Computed values

MgRhSc₂ (space group P4/mmm, No. 123) by HSE06 → bulk modulus 75 GPa
C15 LaNi₂ (space group Fd3̄m, No. 227) by r2SCAN → bulk modulus 110 GPa
In₄NiPd (space group P4/mmm, No. 123) by HSE06 → bulk modulus 89 GPa
Cl₃FMnTl₂ (space group Immm, No. 71) by PBEsol (remark: not the ground state) → bulk modulus 34 GPa
AlCMoTi (space group P3̄m1, No. 164) by PET-OMat-S (machine-learned potential) → bulk modulus 157 GPa
VFeCoPt (space group Pmmm) by PET-OMat-S (machine-learned potential) → bulk modulus 150 GPa
PtCuGaMg (space group F-43m) by HSE06 → bulk modulus 127 GPa
AlGaIn₂P₄ (space group P3m1, No. 156) by GFN1-xTB (tight binding) → bulk modulus 70 GPa
CrF₆GaIn (space group C2, No. 5) by HISS → bulk modulus 30 GPa
full-Heusler Co₂FeIn by SevenNet-0 (machine-learned potential) → bulk modulus 197 GPa
CoMnNbSi₂ (space group I4̄m2, No. 119) by MACE-MPA-0 (machine-learned potential) (remark: not the ground state) → bulk modulus 188 GPa
GeP₄SnZn₂ (space group C2, No. 5), atomic ordering with C2 symmetry by SevenNet-l3i5+D3(BJ) (machine-learned potential) → bulk modulus 71 GPa
Al₂Co₂IrMn₂Pt (space group P4̄m2, No. 115) by r2SCAN → bulk modulus 192 GPa
MnFe8Co3Ni4 (space group P4mm) by PET-OMat-S (machine-learned potential) → bulk modulus 133 GPa
AlCdInS₂Te₂ (space group C2, No. 5) by PET-OMat-S (machine-learned potential) → bulk modulus 28 GPa
InSbSeZn (space group R3m, No. 160) by SevenNet-l3i5 (machine-learned potential) → bulk modulus 41 GPa
CaIn3 (space group Pm-3m), on the lattice of CaPb3 by PBEsol → bulk modulus 21 GPa
AlCdPS (space group R3m, No. 160) by HSE06 → bulk modulus 74 GPa
AgInSn (space group F4̄3m, No. 216), fixed CuInSn cell by PET-OMat-S (machine-learned potential) → bulk modulus 118 GPa
Al₆Co₅ (space group Immm, No. 71) by r2SCAN → bulk modulus 175 GPa
Ag₃Fe₄Pt₂ (space group Imm2, No. 44) by EAM (force field) → bulk modulus 163 GPa
Co₂MnNi₉ (space group I4/mmm, No. 139), I4/mmm-type order, 67% pairs of dissimilar atoms by MEAM (force field) → bulk modulus 189 GPa
Ga₂NP (space group Pmc2₁, No. 26) by PBEsol → bulk modulus 121 GPa
GePb₂Pd₉ (space group P3̄m1, No. 164) by PET-OMat-S (machine-learned potential) → bulk modulus 134 GPa